formula	system	functional	N↑ − N↓ in the atom's Voronoi cell [electrons]
Si	Pt_Si center, charge +1, spin 1/2, about C3v symmetry, nucleus: Si with 4 Si at 2.36 Å, 9.81 Å from the atom with the most spin, mean of 3 alike	PBEsol on HSE06 geometries	0.009